First-principles data

We ran DD-RSH-CAM + a hydrogenic model with r²SCAN's band mass on substitutional silver on the antimony site in BiSbTe₃ in P2/m (an ordered alloy) (remark: an unsure finite-size correction; spin-orbit coupling matters here, and is left out; less sure for a partly filled d or f shell; this method missed its lab check) and found that its acceptor ionization energy (0/-1) is 0.00 eV, its E_CBM - E(0/-1) is 0.47 eV, its E(-1/-2) - E_VBM is 0.00 eV and its E_CBM - E(-1/-2) is 0.47 eV.
We ran HSE06 ΔSCF on r²SCAN geometries on substitutional barium on the hafnium site adjacent to substitutional strontium on the hafnium site in monoclinic hafnium dioxide (charge -2, on the O site with 3 Hf at 2.04 to 2.14 Å, atom: O with 1 O at 1.48 Å, 1 Hf at 2.09 Å, 1 Ba at 2.62 Å and 1 Sr at 2.88 Å, part of the defect) (remark: such values missed their lab check) and found that its O 1s XPS chemical shift vs. the mean of all oxygen sites in the defect-free crystal is 2.06 eV.
When a single H trapped at an O vacancy in amorphous In–Mg–O with an In:Mg cation ratio of 5:1 (Fermi level at the conduction band minimum, against ½O2 and ½H2) is calculated with HISS (remark: a learned potential made the glass; not checked against measurements; only 6 of 12 sites gave a value; some of its traps are shallow in r2SCAN, and may ionise in a larger cell), the σ(E_f) over sites, q = -1 is 0.88 eV.
We ran ωB97M-V/SMD//B3LYP-D4 on the aqueous wet-etch step cleaving the Ti-N bond of TiF₃-NHTi(OH)₃ with HO₂⁻ as an intact O-O-bonded species, TiF₃-NHTi(OH)₃ representing the oxidised surface of Ti nitride (3 further explicit waters, etchant at 1 mol/L, a path on which the metal first binds the new group) (remark: this method missed its lab check; includes the metal's uptake of water; the metal may hold too few waters; forms with a further bridge, which can be much lower, were left out) and found that its electronic energy ΔE of the prereaction complex referenced to the free reactants is -233.9 kJ/mol, its ΔE_elec of TS1 (Ti-O formation) vs. separated reactants is -199.8 kJ/mol, its electronic energy of INT1 (scissile bond intact, new group other than water bound to the metal) relative to the isolated reactants is -217.0 kJ/mol, its ΔE_elec of the H-transfer transition state TS2 vs. separated reactants is -193.8 kJ/mol, its electronic energy of IM2 (uncleaved, with a new non-water group attached to the metal) relative to the sum of the isolated reactant energies is -239.1 kJ/mol and its electronic energy of TS3 (2 H transfers) relative to the separated reactants is -223.8 kJ/mol.
When the gas-phase silylation Ir(acac)(cod) + SiHCl3 → Ir(SiCl3)(cod) + Hacac (Hacac: acetylacetone (enol), acac: acetylacetonate, cod: 1,5-cyclooctadiene) is calculated with transition-state theory with Eckart tunneling on PW6B95-D3(BJ)//ωB97X-D3(BJ) (remark: not checked against measurements), the log10 k at 100 °C (high-pressure limit, k in cm³ molecule⁻¹ s⁻¹) is -20.2, the log10 k at 200 °C (high-pressure limit, k in cm³ molecule⁻¹ s⁻¹) is -19.1, the log10 k at 300 °C (high-pressure limit, k in cm³ molecule⁻¹ s⁻¹) is -18.4 and the log10 k at 400 °C (high-pressure limit, k in cm³ molecule⁻¹ s⁻¹) is -18.0.
We ran ωB97X-D3(BJ) on gas-phase silyl group transfer between RuCl₄ and SiH₂Cl₂ producing Ru(SiHCl₂)Cl₃ and HCl (remark: a ground state's spin is unsure) and found that its change in entropy from reactants to products at 298 K and 1 bar is 3.4 J/(mol K) and its zero-point vibrational energy contribution to the heat of reaction is -4.2 kJ/mol.
When Sr on Zr's site next to Ti on Zr's site in monoclinic ZrO2 in P21/c (charge -2, atom: Sr with 7 O at 2.29 to 2.51 Å, part of the defect) is calculated with PBEsol ΔSCF on r²SCAN geometries (remark: such values missed their lab check, which had only other elements), the Sr 3d core-level shift with respect to Sr_Zr in the -2 charge state is 0.34 eV.
We ran transition-state theory on HSE06-D3(BJ)//r²SCAN+rVV10 on the reaction O-TiF3* + H2O → O-TiF2(OH)* + HF (co-reactant's ligand exchange; following O-H* + TiF4 → O-TiF3* + HF; the grafted Ti is bonded to one O and one OH of the surface) on hydroxylated anatase TiO2(001), with 4.7 terminal OH per nm² (1.28 nm² cell) (remark: r2SCAN+rVV10 missed its lab check on barriers; the products lie above the transition state) and found that its base-10 logarithm of the per-site rate (s⁻¹, per free site) of barrier crossing from the gas at 1 Torr and 100 °C is -1.2, its base-10 logarithm of the per-site rate (s⁻¹, per free site) of barrier crossing from the gas at 1 Torr and 200 °C is -0.7, its base-10 logarithm of the per-site rate (s⁻¹, per free site) of barrier crossing from the gas at 1 Torr and 300 °C is -0.3, its base-10 logarithm of the per-site rate (s⁻¹, per free site) of barrier crossing from the gas at 1 Torr and 400 °C is 0.0, its base-10 logarithm of the rate constant (s⁻¹) at 100 °C, with the adsorbed state as the initial state is 2.2 and its base-10 logarithm of the rate constant (s⁻¹) at 200 °C, with the adsorbed state as the initial state is 4.3.